First-principles data

SnCs2BrClI2 (C2/m, No. 12) was studied in HSE06, where its alloy formation enthalpy from the I4/mmm parent compounds Cs2SnCl2I2 and Cs2SnBr2I2 equals 1.321 meV per atom.